Calculated properties

1. Ca2Zn(PO4)2 (C2/m): an optimally tuned hybrid (PBE-based, with a spin-orbit correction) calculated excess of the least direct gap over the band gap, by the optimally tuned hybrid 0.43 eV
2. tetragonal Hg1 O2 Rb2 (I4/mmm): an optimally tuned hybrid (PBE-based, with a spin-orbit correction) calculated excess of the least direct gap over the band gap, by the optimally tuned hybrid 0.18 eV
3. SrGe3S4 (Pm): an optimally tuned hybrid (PBE-based, with a spin-orbit correction) calculated excess of the least direct gap over the band gap, by the optimally tuned hybrid 0.00 eV
4. Y2Mo4O15 (P21/c): an optimally tuned hybrid (PBE-based, with a spin-orbit correction) calculated excess of the least direct gap over the band gap, by the optimally tuned hybrid 0.06 eV
5. monoclinic SrAl4O7 (strontium dialuminate) (C2/c): an optimally tuned hybrid (PBE-based, with a spin-orbit correction) calculated excess of the least direct gap over the band gap, by the optimally tuned hybrid 0.00 eV
6. orthorhombic antimony triselenide (Pnma): an optimally tuned hybrid (PBE-based, with a spin-orbit correction) calculated excess of the least direct gap over the band gap, by the optimally tuned hybrid 0.04 eV
7. triclinic Bi3 O7 Ta1 (P-1): an optimally tuned hybrid (PBE-based, with a spin-orbit correction) calculated excess of the least direct gap over the band gap, by the optimally tuned hybrid 0.08 eV
8. KLaPdO3 (C2/m): an optimally tuned hybrid (PBE-based, with a spin-orbit correction) calculated excess of the least direct gap over the band gap, by the optimally tuned hybrid 0.40 eV
9. orthorhombic Na3VO4 (trisodium vanadate) (Pmn21): an optimally tuned hybrid (PBE-based) calculated excess of the least direct gap over the band gap, by the optimally tuned hybrid 0.07 eV, tuned share of exact exchange at short range 25.4 %, spread of the Wannier function that it's tuned on 1.03 Å²
10. orthorhombic Cd1 Cs1 La1 Te3 (Cmcm): an optimally tuned hybrid (PBE-based, with a spin-orbit correction) calculated excess of the least direct gap over the band gap, by the optimally tuned hybrid 0.07 eV
11. monoclinic Hg1 Te3 Zn2 (Cc): an optimally tuned hybrid (PBE-based, with a spin-orbit correction) calculated excess of the least direct gap over the band gap, by the optimally tuned hybrid 0.00 eV
12. chalcopyrite MgSnAs2: an optimally tuned hybrid (PBE-based, with a spin-orbit correction) calculated excess of the least direct gap over the band gap, by the optimally tuned hybrid 0.00 eV
13. hexagonal lithium peroxide: an optimally tuned hybrid (PBE-based) calculated excess of the least direct gap over the band gap, by the optimally tuned hybrid 0.00 eV, tuned share of exact exchange at short range 42.7 %, spread of the Wannier function that it's tuned on 1.66 Å²
14. triclinic Ag1 P1 Rb2 S4 (P-1): an optimally tuned hybrid (PBE-based, with a spin-orbit correction) calculated excess of the least direct gap over the band gap, by the optimally tuned hybrid 0.07 eV
15. cubic perovskite barium tin oxide: an optimally tuned hybrid (PBE-based, with a spin-orbit correction) calculated excess of the least direct gap over the band gap, by the optimally tuned hybrid 0.38 eV
16. cinnabar (HgS) (P3221): an optimally tuned hybrid (PBE-based, with a spin-orbit correction) calculated excess of the least direct gap over the band gap, by the optimally tuned hybrid 0.07 eV
17. trigonal Cd1 Mg4 Se5 (P3m1): an optimally tuned hybrid (PBE-based, with a spin-orbit correction) calculated excess of the least direct gap over the band gap, by the optimally tuned hybrid 0.00 eV
18. orthorhombic Al2 O5 Sn1 (Cmcm): an optimally tuned hybrid (PBE-based, with a spin-orbit correction) calculated excess of the least direct gap over the band gap, by the optimally tuned hybrid 0.15 eV
19. rhombohedral B2 O6 Pb1 Ti1 (R-3): an optimally tuned hybrid (PBE-based, with a spin-orbit correction) calculated excess of the least direct gap over the band gap, by the optimally tuned hybrid 0.20 eV
20. monoclinic Al1 O3 Rb3 (C2/m): an optimally tuned hybrid (PBE-based, with a spin-orbit correction) calculated excess of the least direct gap over the band gap, by the optimally tuned hybrid 0.00 eV
21. cubic Ga2 In6 O8 Pt1 (Fm-3m): an optimally tuned hybrid (PBE-based, with a spin-orbit correction) calculated excess of the least direct gap over the band gap, by the optimally tuned hybrid 0.05 eV
22. tetragonal Sr3SiO5 (tristrontium silicate) (P4/ncc): an optimally tuned hybrid (PBE-based, with a spin-orbit correction) calculated excess of the least direct gap over the band gap, by the optimally tuned hybrid 0.03 eV
23. tetragonal Ge1 In2 N4 Zn1 (I-42m): an optimally tuned hybrid (PBE-based, with a spin-orbit correction) calculated excess of the least direct gap over the band gap, by the optimally tuned hybrid 0.00 eV
24. KZnP (P63/mmc): an optimally tuned hybrid (PBE-based, with a spin-orbit correction) calculated excess of the least direct gap over the band gap, by the optimally tuned hybrid 0.00 eV
25. tetragonal In2 S2 Te1 (I41md): an optimally tuned hybrid (PBE-based, with a spin-orbit correction) calculated excess of the least direct gap over the band gap, by the optimally tuned hybrid 0.00 eV
26. orthorhombic Ba2 O3 Pt1 (Immm): an optimally tuned hybrid (PBE-based, with a spin-orbit correction) calculated excess of the least direct gap over the band gap, by the optimally tuned hybrid 0.10 eV
27. AgCuCdSiS4 (Pc): an optimally tuned hybrid (PBE-based, with a spin-orbit correction) calculated excess of the least direct gap over the band gap, by the optimally tuned hybrid 0.00 eV
28. Sr3Ta2O8 (C2/c): an optimally tuned hybrid (PBE-based, with a spin-orbit correction) calculated excess of the least direct gap over the band gap, by the optimally tuned hybrid 0.00 eV
29. tetragonal Ag2 Cu1 P1 S4 (I-4): an optimally tuned hybrid (PBE-based, with a spin-orbit correction) calculated excess of the least direct gap over the band gap, by the optimally tuned hybrid 0.18 eV
30. monoclinic N3 Na3 Re1 (P21/c): an optimally tuned hybrid (PBE-based, with a spin-orbit correction) calculated excess of the least direct gap over the band gap, by the optimally tuned hybrid 0.22 eV
31. DyZnPO (R-3m): an optimally tuned hybrid (PBE-based) (remark: 4f levels left out) calculated excess of the least direct gap over the band gap, by the optimally tuned hybrid 0.07 eV, tuned share of exact exchange at short range 21.3 %, spread of the Wannier function that it's tuned on 3.79 Å²
32. triclinic B4 La2 O9 (P-1): an optimally tuned hybrid (PBE-based, with a spin-orbit correction) calculated excess of the least direct gap over the band gap, by the optimally tuned hybrid 0.02 eV